Simulation summary

[HLE17] tetragonal zirconia (remark: doubtful): hole mass (harmonic mean over directions) = 1.454 m_e
[r2SCAN] ordered BaZr0.5Ti0.5O3 (P4mm), 2 + 2 superlattice (remark: doubtful): hole mass (harmonic mean over directions) = 1.544 m_e